With DFT-r2SCAN, we obtain for the substitutional-interstitial Cl-N pair (Cl on the Cu site) in Cu (Fm-3m) (108-site cell, 3.25 Å separation, no common host neighbours, N with 6 Cu neighbours) a shortest N-Cu distance of 1.90 Å.